First-principles data

With r2SCAN ΔSCF on r2SCAN+rVV10 geometries, we obtain for an Al atom (bonded to 3 C, and to O and Al of the surface) of intact adsorbed AlEt3 on bare α-Al2O3(0001) (coverage 0.73 per nm²) (remark: its lab check passed, but had no case like this; at best metastable, as a reacted form is lower) a core-level Al 2p3/2 binding-energy shift (relative to the substrate's own line) of -0.34 eV, an initial-state part of the Al 2p3/2 shift (relative to the substrate's own line) of -0.24 eV and a final-state (screening) part of the Al 2p3/2 shift (relative to the substrate's own line) of -0.10 eV.